With r2SCAN meta-GGA, we obtain for w-BAs a Δa/a (%) per 1% ΔV/V of 0.34 and a percentage lattice strain Δc/c at 1% volume dilatation of 0.33.
Calculations on CaPtSi$_3$ (No. 107) with PBEsol+SOC yield a root-mean-square Fermi velocity of 0.69 ×10⁶ m/s, a ħω_ln of 20 meV, an Allen–Dynes root-mean-square phonon frequency ω$_2$ of 27 meV, a λ⟨ω²⟩ of 320 meV², an energy below which phonons contribute 50% of the EPC constant λ of 20 meV and a phonon cutoff energy of 52 meV.
Calculations on Al2GeO5 (Cmcm) (at 300 K) with r2SCAN meta-GGA yield a κ$_{lat}$ of 10 W/mK, a lattice thermal conductivity κ$_{pure}$ of isotopically pure material of 10 W/mK, a lattice thermal conductivity at a grain size of 100 nm of 6.0 W/mK, a thermal diffusivity α (lattice only) of 3.6 mm²/s, an isochoric heat capacity Cv of 2.81 MJ/(m³ K) and an anharmonic phonon line width in % of frequency (heat-capacity-weighted average) of 3.3.
Calculations on NaCrF$_6$ (No. 62) with r²SCAN+U and HSE06 yield a low-frequency dielectric constant of 5.6.